DFT results

Within HSE06, rocksalt ZrC (+2% uniaxial deformation along [111]) (remark: without LO-TO splitting) is found to have a highest optical phonon frequency at Γ of 416 cm⁻¹. Experimentally, unstrained ZrC (Fm-3m) has a zone-centre TO phonon of 13 THz (zone-centre optical mode, TO and LO not distinguished).